Calculated properties

compound & system & functional & atomic-sphere magnetic moment of the Co at t = 12.77 fs [μB] & atomic-sphere magnetic moment of the Co at t = 23 fs [μB] & atomic-sphere magnetic moment of the Co at t = 36.3 fs [μB] & atomic-sphere magnetic moment of the Co at t = 48.68 fs [μB] & atomic-sphere magnetic moment of the Co at t = 65.88 fs [μB] & atomic-sphere magnetic moment of the Co at t = 86.93 fs [μB] \\
\hline
bare Co(0001) & recoil ejection of Co from the surface, kick along the outward normal to the Co atom, which has 9 Co-Co bonds to the surface and is outermost, 0.63 nm² cell at 0 K, one trajectory after a recoil of 6.708 eV & r²SCAN molecular dynamics & 2.05 & 2.18 & 2.26 & 2.29 & 2.32 & 2.39 \\